Simulation summary

## SrAgAsO4 (Cmcm, #63), temperature: 300
self-consistent phonons (a learned potential corrected by r2SCAN, on DFT's structure as the potential relaxed it when warm) results
minimum static SCPH frequency in the supercell at 300 K with a machine-learned potential corrected to r2SCAN: -22 1/cm
SCPH static frequency of the lowest cell-doubling phonon at 300 K with an r2SCAN-corrected MLIP: -22 1/cm
static SCPH frequency of the lowest zone-center optical mode at 300 K using an r2SCAN-corrected MLIP: 34 1/cm
σ^A (300 K, SCPH, r²SCAN-corrected MLIP, incl. zero-point motion): 0.27
equilibrium volume at 300 K (SCPH, r2SCAN-corrected MLIP): 15.31 Å^3/atom
anharmonicity measure σ^A at 300 K without zero-point motion (SCPH, r2SCAN-corrected potential): 0.28

## Hf2Cu2Ga3 (Cmcm), (041) surface
r2SCAN results
vacuum work function: 3.9 eV

## Ba3Th2Ge3(0001) slab (P63/mcm, #193)
r2SCAN+rVV10 results
vacuum work function: 2.5 eV

## Cd2GeSiAsP3 (P1, #1)
G0W0 from r2SCAN (with r2SCAN's spin-orbit coupling added) results
computed G0W0+SOC direct band gap: 1.91 eV
computed energy of the minimum direct gap above E_g in G₀W₀ with SO coupling: 0.00 eV

## Mn3Ge (I4mm, #107)
r2SCAN results
site magnetic moment (max.): 3.49 Bohr magnetons
abs(P(E_F)): 0.00 %
experimental value: Mn3Ge (D0_19, P63/mmc): ordered moment = 2.4 μB (for Mn, 77 K, composition Mn3.4Ge)

## LaSc3O5 (Cmcm)
r2SCAN results
computed band gap E_g: 0.0 eV

## CuPt-ordered GaAs0.5P0.5 (R3m, #160)
r2SCAN results
magnetization M: 0.0 Bohr magnetons per atom

## MgSiAs2 (magnesium silicon arsenide) (Pna21, #33)
a search for surface states (r2SCAN) results
remark: may differ on a face or cut of like energy
computed part of the energy gap E_g taken up by surface states: 0.28 eV
computed extent of occupied surface states into the band gap: 0.00 eV
computed energy depth to which empty surface states extend into the bandgap: 0.28 eV

## OsSiTe (Pmn21, #31)
r2SCAN+rVV10 results
ρ: 10.26 g/cm3
E_hull (compound itself excluded from the hull): 226 meV/atom
cohesive energy of the solid: 5.40 eV per atom

## wurtzite magnesium telluride(10-10) slab
HSE06, as a correction to r2SCAN results
ionization potential from the HSE06 hybrid functional: 6.43 eV
E_vac − E_C (HSE06): 3.12 eV

## BaLa2O4(10-1) slab (P21/m, #11)
r2SCAN results
surface energy σ: 0.4 J m⁻²

## BaSrLaAlO5 (Fmmm, #69)
HSE06 results
computed band gap E_g: 4.9 eV

## RuRh5Pd4Al8Ge2 (I-4m2, #119)
r2SCAN results
ρ: 7.66 g/cm3
E_hull (compound itself excluded from the hull): 84 meV/atom
cohesive energy of the solid: 5.18 eV per atom
Fermi-level density of states: 0.22 per eV per atom

## Ca3Sc2Sn3(11-22) slab (P63/mcm, #193)
r2SCAN results
vacuum work function: 3.5 eV

## Ta3Ru4Cd2 (I4/mmm, #139)
r2SCAN results
remark: the magnetic order is undecided
site magnetic moment (max.): 0.25 Bohr magnetons
magnetisation μ_0M: 0.03 T
abs(P(E_F)): 41 %
magnetic energy difference ΔE = E_other − E_FM (lowest-energy other order): 0.3 meV per magnetic atom

## Tb6ThSe8 (Cmmm, #65)
r2SCAN results
incompressibility: 74 GPa

## Hf(SeO3)2 (hafnium selenite) (Pa-3, #205), (111)-oriented surface
r2SCAN+rVV10 results
surface energy σ: 0.5 J m⁻²

## Ti2TaCN2 (P63/mmc, #194)
r2SCAN results
formation energy from the elements: -1.4 eV per atom

## Na6Mg3Si4Se12(110) slab (P2, #3)
r2SCAN+rVV10 results
surface energy σ: 0.5 J m⁻²

## NaBeN (P4/nmm, #129)
HSE06 results
computed band gap E_g: 3.0 eV

## Sc3Ti5N5 (C2/m, #12)
r2SCAN results
incompressibility: 181 GPa

## ordered BeTe0.5Se0.5 (Pna21, #33)
r2SCAN+rVV10 results
incompressibility: 70 GPa

## BeSO4 (beryllium sulfate) (R-3, #148), scheme: MBD-FI, parts: layers
HSE06 without dispersion (on r2SCAN+rVV10's structures) results
E_exf (HSE06, no dispersion): -4.2 meV Å⁻²

## Rb2Ni2C6O15 (R-3c, #167)
r2SCAN+U results
remark: the magnetic order is undecided
magnetization M: 0.0 Bohr magnetons per atom